Calculated properties

BaCr2O5 (Pmmn) was studied in r2SCAN+rVV10, where its largest spin moment on one atom equals 1.585 μB.
Ba2PbMnO6 (P-3m1) (spins 120° spiral) was studied in LDA+U, where its largest spin moment on one atom equals 3.023 μB.
Within PBEsol+SOC, Mg6RuS6O2 (I4/mmm) is found to have a largest spin moment on one atom of 1.396 μB and a largest orbital moment on one atom, in size of 0.016 μB.
CaTiF5 (C2/c) was studied in LDA, where its largest spin moment on one atom equals 0.902 μB.
Within HSEsol, Fe5Ir (Amm2) (remark: doubtful) is found to have a largest spin moment on one atom of 3.031 μB.
AuFeClBr3 (P1) was studied in revM11, where its largest spin moment on one atom equals 4.008 μB.
Within LDA, CrAl (Fd-3m) (+1.5% biaxial strain in the (110) plane) is found to have a largest spin moment on one atom of 0.472 μB, an energy relative to the unstrained cell of 3.897 meV/atom and a mean in-plane stress, positive in tension of 3.304 GPa.
MgV5O12 (C2) was studied in r2SCAN+rVV10, where its largest spin moment on one atom equals 2.018 μB.
Within HISS, MnSe (P6_3/mmc) (magnetic configuration: parallel) is found to have a largest spin moment on one atom of 4.462 μB.
Within r2SCAN, VFe3 (Pm-3m) (remark: doubtful) is found to have a largest spin moment on one atom of 2.424 μB.
Within MS0, C4H12Br4CuN2 (C2/c) (pressure: 9 GPa) is found to have a largest spin moment on one atom of 0.514 μB.
Eu2H3Cl (P-3m1) (+0.8% biaxial strain in the (0001) plane) was studied in GAM, where its largest spin moment on one atom equals 6.763 μB, its energy relative to the unstrained cell equals 0.382 meV/atom and its mean in-plane stress, positive in tension equals 0.705 GPa.
Within PBEsol, CuMoO4 (Cmcm) is found to have a largest spin moment on one atom of 0.627 μB.
Mg2MnSe3 (Imm2) (pressure: 2 GPa) was studied in HSE06, where its largest spin moment on one atom equals 4.455 μB.
Within HSE06, Cs2NaFeI6 (P-3m1) is found to have a largest spin moment on one atom of 3.907 μB.
Within HSE06, Sn2Cr3Se8 (C2/m) is found to have a largest spin moment on one atom of 3.170 μB.